Simulation summary

DD-PBE0 gives interstitial H in amorphous In2O3 (in cells of 150 atoms) (150-atom sample no. 3) (remark: a learned potential made the glass; not checked against measurements) a +1/-1 charge-state transition level measured downward from the CBM (each charge at its preferred site, non-hydride configurations excluded at -1) of -1.32 eV and a defect level +1/-1 below EC (positive = below the CBM), with each charge state at its minimum-energy site of -1.26 eV.
LAK on r2SCAN geometries predicts that a Zn atom (bonded to 4 O at 1.89 to 2.20 Å) in amorphous Ga-Zn-O with Ga:Zn = 1:2 (defect-free, quenched sample 5) (remark: such values missed their lab check; a learned potential made the glass) has a QCC C_Q for Zn-67 of 30.3 MHz.
LAK on r2SCAN geometries gives an O atom (bonded to 2 In and 2 Zn; 3.09 Å from the defect) at an O vacancy holding two H (charge 0; as two H on metals; the missing O was bonded to 2 In and 2 Zn; nearest metals Zn at 2.0 Å, In at 2.1 Å, Zn at 2.5 Å, In at 2.7 Å and In at 3.4 Å) in amorphous In-Zn-O with In:Zn = 1:1 (remark: such values missed their lab check; a learned potential made the glass; the structure isn't a minimum in HSE06) a ¹⁷O QCC (C_Q) of 2.78 MHz.
BEEF-vdW on rescaled rev-vdW-DF2 geometries predicts that Sc in place of one Ni atom 1.7 Å below the Ni/Si-terminated NiSi(111) surface (axes b < a < c, Sc relaxes off the site) (remark: the same calculation in rev-vdW-DF2 missed its lab check on pure metals; a host atom moved far off its site; metastable, as a structure with a displaced host atom lies lower) has a substitution energy of Sc for Ni relative to solid Sc and ferromagnetic bulk Ni of 0.37 eV.
HISS predicts that the Pt–Te complex (Pt(Si)–Te(Si)) in diamond cubic silicon (Fd-3m) (net spin 0 μB at charge +2 and 1 μB at charge +1) (remark: such values missed their lab check) has a PL FWHM (0 K, electron capture, initial charge +2) of 0.12 eV and a spectral width of the emission at T = 0 K (h⁺ capture, initial q = +1) of 0.13 eV.
HSE06 on r2SCAN geometries predicts that an O atom (bonded to 1 Ga and 2 Zn; 3.01 Å from the defect) at an O vacancy holding one H (charge -1; as H on metal; the missing O was bonded to 1 In and 2 Ga; nearest metals In at 1.7 Å, Ga at 1.9 Å, Ga at 1.9 Å, Ga at 3.2 Å and Ga at 3.6 Å) in amorphous phase of In-Ga-Zn-O with 1:4:1 cation stoichiometry (remark: such values missed their lab check; a learned potential made the glass; metals trap two of the electrons, and in HSE06 such forms are almost never as stable as charge +1) has a ¹⁷O QCC (C_Q) of 5.53 MHz.
PBEsol on rescaled r2SCAN geometries gives Ar trapped at a vacancy of Ru in cubic ruthenium monosilicide (RuSi) (Pm-3m) (Ar next to 8 Si and 6 Ru) (remark: not checked against measurements; the small cell strains the interstitial, raising its energy) an interstitial Ar–vacancy binding energy without zero-point correction (positive = attractive) of 5.37 eV and a vacancy trap binding energy for the argon interstitial (attraction positive, r2SCAN ZPVE included) of 5.39 eV.
rev-vdW-DF2 predicts that CH₂OH adsorbed on the (111) face of rhodium already covered with 1.9 cyclopentadienyl ligands per square nanometer (1.57 nm² cell) (remark: this method missed its lab check on clean surfaces) has a ΔEf (vs. CH₄(g), H₂O(g), H₂(g)) of 1.03 eV.
HSE06 on r2SCAN geometries gives a Zn atom (neighbours O at 1.93, 1.94, 1.96 and 2.08 Å; nearest metal Zn at 2.67 Å; 3.89 Å from the defect) at interstitial H (charge +1; as a hydroxyl; nearest metals Zn at 2.4 Å, Zn at 2.5 Å, Zn at 2.5 Å, Zn at 2.6 Å and Zn at 2.6 Å) in amorphous In-Zn-O with In:Zn = 1:5 (remark: such values missed their lab check; a learned potential made the glass; includes a lasting rearrangement of the glass) a QCC C_Q for Zn-67 of 15.6 MHz and an asymmetry parameter η of the electric field gradient tensor of 0.33.
PBEsol on HSE06 geometries predicts that Si-site Ir in beta-silicon nitride (charge 0, spin 1/2, about Cs symmetry, nucleus: Si with 4 N at 1.71 to 1.72 Å, 3.14 Å from the atom with the most spin) (remark: the isotropic part lacks core polarization) has an isotropic hyperfine interaction with the ²⁹Si nucleus of -13.5 MHz and a ²⁹Si dipolar hyperfine coupling T (A∥ = a_iso + 2T) of -1.68 MHz.
r2SCAN predicts that a Ga atom (bonded to 4 O; to 5 O without the defect; 2.42 Å from the defect) at an O vacancy (charge +2; the missing O was bonded to 3 In and 1 Ga; nearest metals In at 2.3 Å, Ga at 2.4 Å, In at 2.5 Å, In at 3.2 Å and Ga at 3.5 Å) in amorphous In-Ga oxide (In:Ga = 2:1) (remark: not checked against measurements; a learned potential made the glass; without the cell's charged background, about 0.2 eV higher per unit of positive charge; with the core hole its sign may differ) has an initial-state Ga 1s binding energy relative to the average for gallium in the defect-free film of 0.45 eV and an initial-state Ga 1s core-level binding energy shift relative to the same atom in the defect-free structure of 0.41 eV.
harmonic transition-state theory on r2SCAN+rVV10//rev-vdW-DF2 gives SiI₂OCH(CH₃)₂(ads) → SiIOCH(CH₃)₂(ads) + I(ads) on C54-TiSi₂(131) (Si/Ti termination, a < b < c) (remark: the same calculation in rev-vdW-DF2 missed its lab check on barriers) a log10 of the rate constant of the forward reaction in s⁻¹ at 200 °C of 12.2, a log10 of the rate constant of the forward reaction in s⁻¹ at 300 °C of 12.2, a log10 of the rate constant of the forward reaction in s⁻¹ at 400 °C of 12.2 and a log₁₀(k_−1/s⁻¹), reverse step, per site with θ = 1 for each reacting adsorbate, T = 300 °C of 0.5.
ωB97M-V/SMD//B3LYP-D4 with no outer waters predicts that the aqueous conversion of [TiO(C2H4O2)(OH)2]²⁻ (distorted square pyramidal, singlet, ligand bound by 2 alcohol O) to [Ti(C2H4O2)(OH)4]²⁻ (octahedral, singlet, ligand bound by 2 alcohol O) (balanced by liquid water; ligand, in any protonation state: ethylene glycol) (remark: not checked against measurements) has a ΔG°(25 °C) of 7.7 kJ/mol.
rev-vdW-DF2 gives SiOC(CH3)(CHC(CH3)(O)) adsorbed on Ir(100) a minimum adsorbate–surface C–Ir distance of 2.12 Å, a minimum adsorbate–surface O–Ir distance of 2.01 Å, a minimum adsorbate–surface Si–Ir distance of 2.38 Å, a longest C-C bond length in the adsorbate of 1.56 Å, a longest C-O bond length in the adsorbate of 1.38 Å and a d_O–Si of the adsorbed species of 1.77 Å.
r2SCAN on HSE06 geometries predicts that the O–Ti complex (O(N)–Ti(Al)) in wurtzite aluminum nitride (P6₃mc) (charge +1, spin 1/2, about Cs symmetry, nucleus: Al with 3 N at 1.85 to 1.88 Å and 1 O at 1.93 Å, 3.08 Å from the atom with the most spin) (remark: the isotropic part lacks core polarization) has a ²⁷Al isotropic hyperfine coupling constant of 4.42 MHz and an axial part b of the aluminum-27 hyperfine interaction (A∥ = A_iso + 2b) of 0.49 MHz.
rev-vdW-DF2 gives solid Cr(C12H18)(CO)3 (C12H18 has SMILES Cc1c(C)c(C)c(C)c(C)c1C) (molecular crystal, space group Pbca, 8 formula units per primitive cell) (remark: this method missed its lab check on differences between like compounds; melting and decomposition are ignored; this method overstates metal-organics' vapor pressures, on average over tenfold; this functional's sublimation energies depend on the pseudopotentials) a log10 VP (Pa, 25 °C) of -4.8, a log10 VP (Pa, 125 °C) of 0.5, a log10 VP (Pa, 175 °C) of 2.3, a log10 VP (Pa, 225 °C) of 3.6 and a T_subl at p_sat = 1 Torr of 444 K.
r2SCAN predicts that C on O's site next to Y on Hf's site in monoclinic HfO2 (P21/c) (in its lowest form at each charge) (remark: not checked against measurements) has a minimum eigenvalue of the elastic dipole tensor P(q = +3), electron chemical potential at the VBM (positive for a defect that expands the host) of 2.2 eV, an intermediate principal value of the elastic dipole tensor (positive = expansive) for charge state +3, Fermi level at the VBM of 14.3 eV and a highest principal component of the elastic dipole tensor, P_max (charge state +3, Fermi level at the valence band maximum, positive for expansion of the host) of 20.7 eV.
transition-state theory on PBEsol predicts that one P atom adsorbed on a monolayer of h-BN (remark: the same calculation in r2SCAN+rVV10 missed its lab check on barriers; the search for paths was incomplete; a saddle lies slightly off the traced path; the saddle is unconfirmed; assumes that the spin changes freely along the path; functionals disagree on its spin; the prefactor is assumed, and may be tenfold off) has an adatom hop rate per path along the easy diffusion direction at 25 °C of 3.5e+09 s⁻¹, an adatom hop rate per path along the easy diffusion direction at 100 °C of 2e+10 s⁻¹, an adatom hop rate per path along the easy diffusion direction at 250 °C of 1.5e+11 s⁻¹ and an adatom hop rate per path along the easy diffusion direction at 400 °C of 5.1e+11 s⁻¹.
r2SCAN molecular dynamics gives a recoiling Te atom in Sb2Te3 (tetradymite structure, bonded to 3 Sb, 140-atom cell at 0 K, at r2SCAN+rVV10's lattice, kicked about 3° off the line of one of its bonds, away from that neighbour, 86° from pointing at a bonded neighbour, 122° from the c axis, on a line that passes 1.2 Å from the Te atom 3.7 Å ahead, one trajectory after a recoil of 11.9 eV) a displacement of the primary knock-on atom from its lattice site at 885.47 fs of 3.88 Å.
rev-vdW-DF2 gives the surface reaction AlCl₂I* → AlCl₂* + I* over θ-CuAl₂(101) (Al/Cu termination) (remark: this method missed its lab check) an activation energy from the adsorbed reactant of 0.12 eV and an ETS relative to the gas-phase reactant of -1.58 eV.
ωB97M-V//ωB97X-D3(BJ) gives gaseous PtMe2(PMe3) (name: dimethyl(trimethylphosphine)platinum) a cation relaxation energy (E_relaxed − E_neutral geometry) of -0.63 eV and an E(anion, optimized) − E(anion, neutral geometry) of -0.22 eV.
HSE06 on r2SCAN geometries gives a Ga atom (bonded to 4 O; 3.02 Å from the defect) at an O vacancy (charge +2; the missing O was bonded to 3 Ga; nearest metals Ga at 2.1 Å, Ga at 2.1 Å, Ga at 2.6 Å, Ga at 2.8 Å and Zn at 2.9 Å) in amorphous Ga-Zn-O with Ga:Zn = 2:1 (remark: such values missed their lab check; a learned potential made the glass) a ⁷¹Ga quadrupolar coupling constant C_Q of 5.7 MHz.
r2SCAN predicts that an O atom (bonded to 1 In and 2 Ga; to 2 In and 1 Ga without the defect; 2.90 Å from the defect) at an O vacancy holding one H (charge -1; as H on metal; the missing O was bonded to 3 In; nearest metals In at 1.8 Å, In at 2.3 Å, In at 2.5 Å, Zn at 2.9 Å and Ga at 3.0 Å) in amorphous phase of In-Ga-Zn-O with 2:3:1 cation stoichiometry (remark: not checked against measurements; a learned potential made the glass; metals trap two of the electrons, and in HSE06 such forms are almost never as stable as charge +1; without the cell's charged background, about 0.2 eV higher per unit of positive charge; with the core hole its sign may differ) has an initial-state O 1s binding energy relative to the average for oxygen in the defect-free film of -0.02 eV and an initial-state O 1s core-level binding energy shift relative to the same atom in the defect-free structure of 0.34 eV.
optB88-vdW//rev-vdW-DF2 gives the reaction Ti(CH3)Cl3* → Ti(CH2)Cl3* + H* on Al-terminated γ-TiAl(110) precovered with 3.7 CH3CH(CH2)CH3 per nm² (1.37 nm² cell) (remark: the same calculation in rev-vdW-DF2 missed its lab check on clean surfaces' barriers; the layer rearranges into a higher form than its reference, and a lower one may exist; the barrier may be too high, as the path starts above the reactants' lowest state; the surface itself rearranges; may include a further rebuilding of the surface) an activation energy from the adsorbed reactant of 0.54 eV.